Crystal, Method, Shortest adsorbate-to-substrate C–Rh bond distance [Å], Shortest adsorbate-to-substrate O–Rh bond distance [Å], Maximum C–C bond distance in the adsorbate [Å], Adsorbate C–O bond length [Å]
CHCHCCH(O)CH2CH2CCH adsorbed on Rh(100), rev-vdW-DF2, 2.01, 2.08, 1.56, 1.44